r2SCAN+U run on MnSnSiO6 (P312), temperature: 300 (remark: without scattering by spins) finished: largest principal value of the r2SCAN+U BTE lattice thermal conductivity tensor at 300 K = 33.95 W/(m·K), average lattice thermal conductivity of the isotopically pure crystal at 300 K (BTE, r2SCAN+U) = 34.82 W/(m·K), lattice thermal conductivity along the a axis at 300 K from the Boltzmann transport equation with r2SCAN+U = 33.95 W/(m·K), r2SCAN+U phonon thermal conductivity in the b direction at 300 K from the Boltzmann transport equation = 33.95 W/(m·K), phonon thermal conductivity in the c direction at 300 K from the BTE with r2SCAN+U force constants = 33.03 W/(m·K)
r2SCAN+U run on Ge1 Ni1 O3 (R3̄), temperature: 300 (remark: without scattering by spins) finished: largest principal value of the r2SCAN+U BTE lattice thermal conductivity tensor at 300 K = 18.89 W/(m·K), average lattice thermal conductivity of the isotopically pure crystal at 300 K (BTE, r2SCAN+U) = 18.52 W/(m·K), lattice thermal conductivity along the a axis at 300 K from the Boltzmann transport equation with r2SCAN+U = 18.89 W/(m·K), r2SCAN+U phonon thermal conductivity in the b direction at 300 K from the Boltzmann transport equation = 18.89 W/(m·K), phonon thermal conductivity in the c direction at 300 K from the BTE with r2SCAN+U force constants = 16.48 W/(m·K)
r2SCAN+U run on Ag1 Cu3 O2 (R3̄m), temperature: 300 finished: largest principal value of the r2SCAN+U BTE lattice thermal conductivity tensor at 300 K = 3.21 W/(m·K), average lattice thermal conductivity of the isotopically pure crystal at 300 K (BTE, r2SCAN+U) = 2.48 W/(m·K), Γ_4ph/Γ_total of heat-carrying phonons at 300 K (r2SCAN+U, BTE) = 21.0 %, thermal-conductivity-weighted median phonon mean free path Λ_50 at 300 K (Boltzmann transport, r2SCAN with Hubbard U) = 5.3 nm, lattice thermal conductivity along the a axis at 300 K from the Boltzmann transport equation with r2SCAN+U = 2.10 W/(m·K), r2SCAN+U phonon thermal conductivity in the b direction at 300 K from the Boltzmann transport equation = 2.10 W/(m·K)
r2SCAN+U run on Al1 B2 Mo1 O6 (R3̄), temperature: 300, grain: 20 (remark: without scattering by spins) finished: largest principal value of the r2SCAN+U BTE lattice thermal conductivity tensor at 300 K = 35.41 W/(m·K), average lattice thermal conductivity of the isotopically pure crystal at 300 K (BTE, r2SCAN+U) = 34.62 W/(m·K), lattice thermal conductivity along the a axis at 300 K from the Boltzmann transport equation with r2SCAN+U = 35.41 W/(m·K), r2SCAN+U phonon thermal conductivity in the b direction at 300 K from the Boltzmann transport equation = 35.41 W/(m·K), phonon thermal conductivity in the c direction at 300 K from the BTE with r2SCAN+U force constants = 27.04 W/(m·K)
r2SCAN+U run on B1 Cu3 K4 O5 (P2₁/m), temperature: 300 finished: largest principal value of the r2SCAN+U BTE lattice thermal conductivity tensor at 300 K = 0.96 W/(m·K), average lattice thermal conductivity of the isotopically pure crystal at 300 K (BTE, r2SCAN+U) = 0.88 W/(m·K), Γ_4ph/Γ_total of heat-carrying phonons at 300 K (r2SCAN+U, BTE) = 24.6 %, thermal-conductivity-weighted median phonon mean free path Λ_50 at 300 K (Boltzmann transport, r2SCAN with Hubbard U) = 9.8 nm, lattice thermal conductivity along the a axis at 300 K from the Boltzmann transport equation with r2SCAN+U = 0.79 W/(m·K), r2SCAN+U phonon thermal conductivity in the b direction at 300 K from the Boltzmann transport equation = 0.90 W/(m·K)
r2SCAN+U run on K2NiO2 (I4/mmm), temperature: 300 (remark: without scattering by spins) finished: largest principal value of the r2SCAN+U BTE lattice thermal conductivity tensor at 300 K = 4.59 W/(m·K), average lattice thermal conductivity of the isotopically pure crystal at 300 K (BTE, r2SCAN+U) = 3.68 W/(m·K), lattice thermal conductivity along the a axis at 300 K from the Boltzmann transport equation with r2SCAN+U = 3.17 W/(m·K), r2SCAN+U phonon thermal conductivity in the b direction at 300 K from the Boltzmann transport equation = 3.17 W/(m·K), phonon thermal conductivity in the c direction at 300 K from the BTE with r2SCAN+U force constants = 4.59 W/(m·K)
r2SCAN+U run on FeF4 (C2/c), temperature: 300 (remark: without scattering by spins) finished: largest principal value of the r2SCAN+U BTE lattice thermal conductivity tensor at 300 K = 2.08 W/(m·K), average lattice thermal conductivity of the isotopically pure crystal at 300 K (BTE, r2SCAN+U) = 1.59 W/(m·K), lattice thermal conductivity along the a axis at 300 K from the Boltzmann transport equation with r2SCAN+U = 2.04 W/(m·K), r2SCAN+U phonon thermal conductivity in the b direction at 300 K from the Boltzmann transport equation = 0.88 W/(m·K), phonon thermal conductivity in the c direction at 300 K from the BTE with r2SCAN+U force constants = 1.85 W/(m·K)
r2SCAN+U run on Be2 Co1 Cu1 O4 (P3̄m1), temperature: 300 finished: largest principal value of the r2SCAN+U BTE lattice thermal conductivity tensor at 300 K = 156.21 W/(m·K), average lattice thermal conductivity of the isotopically pure crystal at 300 K (BTE, r2SCAN+U) = 129.63 W/(m·K), Γ_4ph/Γ_total of heat-carrying phonons at 300 K (r2SCAN+U, BTE) = 4.9 %, thermal-conductivity-weighted median phonon mean free path Λ_50 at 300 K (Boltzmann transport, r2SCAN with Hubbard U) = 85.5 nm, lattice thermal conductivity along the a axis at 300 K from the Boltzmann transport equation with r2SCAN+U = 156.21 W/(m·K), r2SCAN+U phonon thermal conductivity in the b direction at 300 K from the Boltzmann transport equation = 156.21 W/(m·K)
r2SCAN+U run on Co1 F6 Mg1 Mn1 (P4₂nm), temperature: 300 (remark: without scattering by spins) finished: largest principal value of the r2SCAN+U BTE lattice thermal conductivity tensor at 300 K = 7.94 W/(m·K), average lattice thermal conductivity of the isotopically pure crystal at 300 K (BTE, r2SCAN+U) = 7.10 W/(m·K), lattice thermal conductivity along the a axis at 300 K from the Boltzmann transport equation with r2SCAN+U = 6.63 W/(m·K), r2SCAN+U phonon thermal conductivity in the b direction at 300 K from the Boltzmann transport equation = 6.63 W/(m·K), phonon thermal conductivity in the c direction at 300 K from the BTE with r2SCAN+U force constants = 7.94 W/(m·K)
r2SCAN+U run on Cu1 Li1 O2 (C2/m), temperature: 300 finished: largest principal value of the r2SCAN+U BTE lattice thermal conductivity tensor at 300 K = 33.04 W/(m·K), average lattice thermal conductivity of the isotopically pure crystal at 300 K (BTE, r2SCAN+U) = 15.66 W/(m·K), Γ_4ph/Γ_total of heat-carrying phonons at 300 K (r2SCAN+U, BTE) = 15.4 %, thermal-conductivity-weighted median phonon mean free path Λ_50 at 300 K (Boltzmann transport, r2SCAN with Hubbard U) = 15.8 nm, lattice thermal conductivity along the a axis at 300 K from the Boltzmann transport equation with r2SCAN+U = 6.15 W/(m·K), r2SCAN+U phonon thermal conductivity in the b direction at 300 K from the Boltzmann transport equation = 33.04 W/(m·K)
r2SCAN+U run on O8 W3 Zn2 (P6₃mc), temperature: 300, grain: 50 finished: largest principal value of the r2SCAN+U BTE lattice thermal conductivity tensor at 300 K = 14.19 W/(m·K), average lattice thermal conductivity of the isotopically pure crystal at 300 K (BTE, r2SCAN+U) = 11.90 W/(m·K), Γ_4ph/Γ_total of heat-carrying phonons at 300 K (r2SCAN+U, BTE) = 4.3 %, thermal-conductivity-weighted median phonon mean free path Λ_50 at 300 K (Boltzmann transport, r2SCAN with Hubbard U) = 85.6 nm, lattice thermal conductivity along the a axis at 300 K from the Boltzmann transport equation with r2SCAN+U = 14.19 W/(m·K), r2SCAN+U phonon thermal conductivity in the b direction at 300 K from the Boltzmann transport equation = 14.19 W/(m·K)
r2SCAN+U run on FeGeO3F (Amm2), temperature: 300, grain: 20 (remark: without scattering by spins) finished: largest principal value of the r2SCAN+U BTE lattice thermal conductivity tensor at 300 K = 17.53 W/(m·K), average lattice thermal conductivity of the isotopically pure crystal at 300 K (BTE, r2SCAN+U) = 11.81 W/(m·K), lattice thermal conductivity along the a axis at 300 K from the Boltzmann transport equation with r2SCAN+U = 17.53 W/(m·K), r2SCAN+U phonon thermal conductivity in the b direction at 300 K from the Boltzmann transport equation = 12.11 W/(m·K), phonon thermal conductivity in the c direction at 300 K from the BTE with r2SCAN+U force constants = 5.35 W/(m·K)
r2SCAN+U run on Mo7 O30 Sm7 (R3̄), temperature: 300 (remark: without scattering by spins) finished: largest principal value of the r2SCAN+U BTE lattice thermal conductivity tensor at 300 K = 1.72 W/(m·K), average lattice thermal conductivity of the isotopically pure crystal at 300 K (BTE, r2SCAN+U) = 1.70 W/(m·K), lattice thermal conductivity along the a axis at 300 K from the Boltzmann transport equation with r2SCAN+U = 1.72 W/(m·K), r2SCAN+U phonon thermal conductivity in the b direction at 300 K from the Boltzmann transport equation = 1.72 W/(m·K), phonon thermal conductivity in the c direction at 300 K from the BTE with r2SCAN+U force constants = 1.64 W/(m·K)
r2SCAN+U run on Ge2 O6 V1 (P4₂/mnm), temperature: 300 (remark: without scattering by spins) finished: largest principal value of the r2SCAN+U BTE lattice thermal conductivity tensor at 300 K = 33.55 W/(m·K), average lattice thermal conductivity of the isotopically pure crystal at 300 K (BTE, r2SCAN+U) = 27.90 W/(m·K), lattice thermal conductivity along the a axis at 300 K from the Boltzmann transport equation with r2SCAN+U = 23.83 W/(m·K), r2SCAN+U phonon thermal conductivity in the b direction at 300 K from the Boltzmann transport equation = 23.83 W/(m·K), phonon thermal conductivity in the c direction at 300 K from the BTE with r2SCAN+U force constants = 33.55 W/(m·K)
r2SCAN+U run on CdNiPt2O6 (Cmmm), temperature: 300 finished: largest principal value of the r2SCAN+U BTE lattice thermal conductivity tensor at 300 K = 56.95 W/(m·K), average lattice thermal conductivity of the isotopically pure crystal at 300 K (BTE, r2SCAN+U) = 42.78 W/(m·K), Γ_4ph/Γ_total of heat-carrying phonons at 300 K (r2SCAN+U, BTE) = 6.8 %, thermal-conductivity-weighted median phonon mean free path Λ_50 at 300 K (Boltzmann transport, r2SCAN with Hubbard U) = 237.4 nm, lattice thermal conductivity along the a axis at 300 K from the Boltzmann transport equation with r2SCAN+U = 35.34 W/(m·K), r2SCAN+U phonon thermal conductivity in the b direction at 300 K from the Boltzmann transport equation = 32.37 W/(m·K)
r2SCAN+U run on Be4 Co1 Cu1 O6 (P3̄m1), temperature: 300 finished: largest principal value of the r2SCAN+U BTE lattice thermal conductivity tensor at 300 K = 166.58 W/(m·K), average lattice thermal conductivity of the isotopically pure crystal at 300 K (BTE, r2SCAN+U) = 129.42 W/(m·K), Γ_4ph/Γ_total of heat-carrying phonons at 300 K (r2SCAN+U, BTE) = 3.9 %, thermal-conductivity-weighted median phonon mean free path Λ_50 at 300 K (Boltzmann transport, r2SCAN with Hubbard U) = 75.8 nm, lattice thermal conductivity along the a axis at 300 K from the Boltzmann transport equation with r2SCAN+U = 166.58 W/(m·K), r2SCAN+U phonon thermal conductivity in the b direction at 300 K from the Boltzmann transport equation = 166.58 W/(m·K)